Relaxed structures from a DFT study of SiMe4 adsorbed on bare GaN(10-10)

They can include metastable forms and reference structures, such as a clean host or a free molecule. Learned potentials proposed many of the starting structures, and made any amorphous part.

A slab (C4Ga48H12N48Si), relaxed in r2SCAN+rVV10 with the first 48 atoms held:
113
Lattice="10.8451 0 0 -4.9375 9.0948 0 0 0 30" pbc="T T F"
N 8.517 0.959 5
N 0.464 2.475 5
N 3.256 3.991 5
N 6.048 5.507 5
N -2.005 7.022 5
N 0.787 8.538 5
Ga 1.319 0.9 5.248
Ga 4.111 2.416 5.248
Ga 6.903 3.932 5.249
Ga -1.15 5.448 5.248
Ga 1.642 6.963 5.248
Ga 4.434 8.479 5.248
Ga 6.825 0.746 5.797
Ga -1.228 2.262 5.797
Ga 1.564 3.777 5.797
Ga 4.356 5.293 5.797
Ga -3.697 6.809 5.797
Ga -0.904 8.325 5.797
N 3.105 0.939 5.881
N 5.897 2.455 5.882
N -2.155 3.97 5.882
N 0.637 5.486 5.881
N 3.429 7.002 5.881
N -4.624 8.518 5.881
N 7.118 0.207 7.729
N -0.935 1.723 7.729
N 1.857 3.238 7.729
N 4.649 4.754 7.729
N -3.404 6.27 7.729
N -0.612 7.786 7.729
Ga -0.011 0.02 7.779
Ga 2.781 1.536 7.779
Ga 5.574 3.052 7.779
Ga -2.48 4.567 7.779
Ga 0.313 6.083 7.779
Ga 3.105 7.599 7.779
N 1.699 0.199 8.649
Ga 8.215 1.515 8.622
N 4.491 1.715 8.649
Ga 0.163 3.03 8.622
N 7.283 3.232 8.65
Ga 2.955 4.546 8.622
N -0.769 4.747 8.649
Ga 5.747 6.062 8.622
N 2.023 6.262 8.649
Ga -2.306 7.577 8.622
N 4.815 7.778 8.649
Ga 0.486 9.093 8.622
Ga 1.398 0.755 10.508
N 8.515 0.956 10.48
Ga 4.19 2.27 10.508
N 0.465 2.471 10.479
Ga 6.98 3.789 10.509
N 3.259 3.988 10.479
Ga -1.075 5.307 10.505
N 6.052 5.507 10.48
Ga 1.72 6.824 10.505
N -2.002 7.022 10.481
Ga 4.513 8.337 10.508
N 0.786 8.535 10.481
Ga 9.597 2.293 11.343
Ga 1.547 3.809 11.341
Ga 4.341 5.327 11.343
Ga 6.803 0.775 11.353
N 3.092 0.964 11.398
N 5.884 2.481 11.401
N -2.169 3.997 11.401
N 0.623 5.512 11.396
Ga -3.709 6.844 11.353
N 3.414 7.028 11.401
Ga -0.921 8.357 11.364
N -4.639 8.543 11.401
N 7.127 0.182 13.244
N 9.921 1.698 13.241
N 1.871 3.214 13.237
N 4.664 4.732 13.241
N -3.388 6.249 13.245
Ga 2.8 1.501 13.326
Ga 5.585 3.017 13.332
Ga 8.378 4.538 13.328
Ga 0.327 6.058 13.312
Ga 3.123 7.573 13.328
N -0.601 7.767 13.252
Ga -4.925 9.087 13.332
Ga 5.35 0.139 13.927
Ga 8.133 1.659 13.869
Ga 0.085 3.173 13.861
Ga 2.878 4.689 13.861
Ga 5.67 6.21 13.869
Ga -2.383 7.716 13.926
N 1.696 0.212 14.137
N 4.483 1.725 14.137
N 7.281 3.235 14.136
N -0.766 4.749 14.129
N 2.02 6.262 14.129
N 4.813 7.783 14.136
H -1.575 6.336 15.685
H 1.135 7.811 15.681
H 5.155 0.191 16.305
H -2.312 7.909 16.308
C -1.863 6.94 16.562
C 0.788 8.382 16.559
H 0.821 5.178 16.789
H -2.623 6.36 17.091
H 1.69 8.706 17.084
Si -0.293 7.215 17.564
C 0.594 5.589 17.776
H -0.018 4.862 18.314
H 1.534 5.71 18.319
H -1.235 8.951 19.067
C -0.717 7.999 19.206
H -1.367 7.35 19.797
H 0.182 8.193 19.795

A slab (C4Ga48H12N48Si), relaxed in r2SCAN+rVV10 with the first 48 atoms held:
113
Lattice="10.8451 0 0 -4.9375 9.0948 0 0 0 30" pbc="T T F"
N 8.517 0.959 5
N 0.464 2.475 5
N 3.256 3.991 5
N 6.048 5.507 5
N -2.005 7.022 5
N 0.787 8.538 5
Ga 1.319 0.9 5.248
Ga 4.111 2.416 5.248
Ga 6.903 3.932 5.249
Ga -1.15 5.448 5.248
Ga 1.642 6.963 5.248
Ga 4.434 8.479 5.248
Ga 6.825 0.746 5.797
Ga -1.228 2.262 5.797
Ga 1.564 3.777 5.797
Ga 4.356 5.293 5.797
Ga -3.697 6.809 5.797
Ga -0.904 8.325 5.797
N 3.105 0.939 5.881
N 5.897 2.455 5.882
N -2.155 3.97 5.882
N 0.637 5.486 5.881
N 3.429 7.002 5.881
N -4.624 8.518 5.881
N 7.118 0.207 7.729
N -0.935 1.723 7.729
N 1.857 3.238 7.729
N 4.649 4.754 7.729
N -3.404 6.27 7.729
N -0.612 7.786 7.729
Ga -0.011 0.02 7.779
Ga 2.781 1.536 7.779
Ga 5.574 3.052 7.779
Ga -2.48 4.567 7.779
Ga 0.313 6.083 7.779
Ga 3.105 7.599 7.779
N 1.699 0.199 8.649
Ga 8.215 1.515 8.622
N 4.491 1.715 8.649
Ga 0.163 3.03 8.622
N 7.283 3.232 8.65
Ga 2.955 4.546 8.622
N -0.769 4.747 8.649
Ga 5.747 6.062 8.622
N 2.023 6.262 8.649
Ga -2.306 7.577 8.622
N 4.815 7.778 8.649
Ga 0.486 9.093 8.622
Ga 1.398 0.755 10.508
N 8.515 0.956 10.48
Ga 4.19 2.271 10.508
N 0.465 2.471 10.479
Ga 6.98 3.789 10.509
N 3.259 3.988 10.479
Ga -1.075 5.307 10.505
N 6.052 5.507 10.48
Ga 1.72 6.824 10.505
N -2.002 7.022 10.481
Ga 4.513 8.337 10.508
N 0.786 8.536 10.481
Ga 9.597 2.293 11.343
Ga 1.547 3.809 11.341
Ga 4.341 5.327 11.343
Ga 6.803 0.776 11.353
N 3.092 0.964 11.398
N 5.884 2.481 11.401
N -2.169 3.997 11.401
N 0.623 5.512 11.396
Ga -3.709 6.844 11.353
N 3.414 7.028 11.401
Ga -0.922 8.357 11.364
N 6.206 8.543 11.401
N 7.127 0.183 13.244
N 9.921 1.698 13.241
N 1.87 3.214 13.237
N 4.664 4.732 13.241
N -3.388 6.249 13.245
Ga 2.8 1.502 13.326
Ga 5.584 3.017 13.332
Ga 8.378 4.538 13.329
Ga 0.326 6.058 13.312
Ga 3.123 7.573 13.328
N -0.601 7.767 13.252
Ga -4.926 9.087 13.332
Ga 5.349 0.139 13.926
Ga 8.133 1.66 13.869
Ga 0.085 3.173 13.861
Ga 2.877 4.689 13.861
Ga 5.67 6.21 13.869
Ga -2.383 7.716 13.926
N 1.695 0.212 14.137
N 4.483 1.725 14.137
N 7.28 3.235 14.135
N -0.767 4.749 14.129
N 2.019 6.262 14.129
N 4.813 7.784 14.135
H -1.578 6.341 15.683
H 1.133 7.813 15.679
H 5.156 0.195 16.303
H -2.315 7.915 16.304
C -1.867 6.946 16.56
C 0.786 8.385 16.556
H 0.81 5.181 16.784
H -2.628 6.366 17.088
H 1.689 8.706 17.081
Si -0.297 7.22 17.561
C 0.587 5.592 17.772
H -0.025 4.867 18.313
H 1.529 5.711 18.312
H -1.238 8.957 19.061
C -0.721 8.006 19.202
H -1.371 7.357 19.794
H 0.179 8.2 19.79

A slab (C4Ga48H12N48Si), relaxed in r2SCAN+rVV10 with the first 48 atoms held:
113
Lattice="10.8451 0 0 -4.9375 9.0948 0 0 0 30" pbc="T T F"
N 8.517 0.959 5
N 0.464 2.475 5
N 3.256 3.991 5
N 6.048 5.507 5
N -2.005 7.022 5
N 0.787 8.538 5
Ga 1.319 0.9 5.248
Ga 4.111 2.416 5.248
Ga 6.903 3.932 5.249
Ga -1.15 5.448 5.248
Ga 1.642 6.963 5.248
Ga 4.434 8.479 5.248
Ga 6.825 0.746 5.797
Ga -1.228 2.262 5.797
Ga 1.564 3.777 5.797
Ga 4.356 5.293 5.797
Ga -3.697 6.809 5.797
Ga -0.904 8.325 5.797
N 3.105 0.939 5.881
N 5.897 2.455 5.882
N -2.155 3.97 5.882
N 0.637 5.486 5.881
N 3.429 7.002 5.881
N -4.624 8.518 5.881
N 7.118 0.207 7.729
N -0.935 1.723 7.729
N 1.857 3.238 7.729
N 4.649 4.754 7.729
N -3.404 6.27 7.729
N -0.612 7.786 7.729
Ga -0.011 0.02 7.779
Ga 2.781 1.536 7.779
Ga 5.574 3.052 7.779
Ga -2.48 4.567 7.779
Ga 0.313 6.083 7.779
Ga 3.105 7.599 7.779
N 1.699 0.199 8.649
Ga 8.215 1.515 8.622
N 4.491 1.715 8.649
Ga 0.163 3.03 8.622
N 7.283 3.232 8.65
Ga 2.955 4.546 8.622
N -0.769 4.747 8.649
Ga 5.747 6.062 8.622
N 2.023 6.262 8.649
Ga -2.306 7.577 8.622
N 4.815 7.778 8.649
Ga 0.486 9.093 8.622
Ga 1.398 0.755 10.508
N 8.518 0.956 10.479
Ga 4.188 2.273 10.508
N 0.467 2.472 10.479
Ga 6.978 3.792 10.506
N 3.26 3.991 10.48
Ga -1.073 5.308 10.505
N 6.051 5.507 10.481
Ga 1.721 6.821 10.508
N -2.006 7.02 10.481
Ga 4.513 8.334 10.508
N 0.786 8.535 10.48
Ga 6.805 0.777 11.343
Ga -1.245 2.293 11.341
Ga 1.549 3.811 11.343
N 3.092 0.965 11.401
N 5.884 2.481 11.401
N -2.169 3.996 11.396
Ga 4.344 5.328 11.353
N 0.622 5.512 11.401
Ga -3.714 6.841 11.364
N 3.414 7.027 11.401
Ga -0.927 8.355 11.353
N -4.638 8.543 11.398
N 7.129 0.182 13.241
N -0.922 1.698 13.237
N 1.872 3.216 13.241
N 4.665 4.733 13.245
N -0.602 7.761 13.244
Ga 2.793 1.502 13.332
Ga 5.586 3.022 13.329
Ga -2.465 4.542 13.312
Ga 0.331 6.057 13.328
N -3.393 6.251 13.252
Ga 3.128 7.571 13.332
Ga -4.929 9.081 13.326
Ga 5.341 0.144 13.869
Ga 8.138 1.657 13.861
Ga 0.085 3.173 13.861
Ga 2.878 4.694 13.869
Ga 5.67 6.2 13.926
Ga -2.38 7.718 13.926
N 1.691 0.209 14.137
N 4.488 1.719 14.136
N 7.286 3.233 14.129
N -0.772 4.746 14.129
N 2.021 6.268 14.135
N 4.811 7.791 14.137
H 6.478 4.825 15.684
H -1.656 6.297 15.678
H 5.743 6.399 16.306
H -2.57 7.774 16.304
C 6.191 5.429 16.561
C -2.002 6.869 16.556
H -1.978 3.664 16.783
H 5.43 4.85 17.09
H -1.098 7.189 17.081
Si -3.084 5.703 17.562
C -2.199 4.075 17.771
H 8.035 3.35 18.313
H -1.256 4.194 18.31
H -4.023 7.441 19.063
C -3.506 6.489 19.203
H 6.689 5.841 19.796
H -2.606 6.682 19.791
